| Formula | Symmetry | Theory | Remark | E_f [eV atom⁻¹] | observed |
|---|---|---|---|---|---|
| In2IrRh | P4/mmm | r2SCAN+rVV10+SOC | - | -0.33 | - |
| AlMg2NaS4 | I-42m | DFT-r2SCAN | - | -1.54 | - |
| Sc3Cu2Al | P4/mmm | DFT-PBEsol | - | -0.34 | - |
| Ag2Al2SSe2Te | C2 | PET-MAD-S 1.6 (machine-learned potential) | - | -0.70 | - |
| BeMg4SSe4 | R3m | DFT-r2SCAN | - | -1.34 | - |
| HgNa2S2Se2Si | Fmm2 | PET-OMAD-S (machine-learned potential) | - | -0.70 | - |
| Hg2P4PbSn | I-4 | DFT (LDA) | - | 0.10 | - |
| AgAlGeS4 | I-4 | DFT-r2SCAN | - | -0.71 | - |
| MgGe3O4 | I4mm | optB88-vdW | - | -1.54 | - |
| HfTiCN | Pmma | SCAN | - | -1.30 | - |
| Al2As2GaSb | Cm | DFT-r2SCAN | - | -0.44 | - |
| CuOSc2Zr | P4/mmm | MACE-MPA-0 (machine-learned potential) | - | -1.25 | - |
| Cd2HgS4Zn | R3m | DFT-HSE06 | doubtful: it includes the strain energy of another functional's geometry | -0.67 | - |
| CoAl | P213 | rVV10 | doubtful: it includes the strain energy of another functional's geometry | -0.43 | CoAl (Pm-3m): formation enthalpy -26 kcal/mol, or -0.564 eV/atom (298 K) |
| RuSi | Pnma | DFT-HSE06 | doubtful: it includes the strain energy of another functional's geometry | -0.72 | RuSi (phase not stated): formation enthalpy -0.345 eV/atom (298 K) |
| GeTiV | I4/mmm | DFT-HSE06 | doubtful: it includes the strain energy of another functional's geometry | -0.68 | - |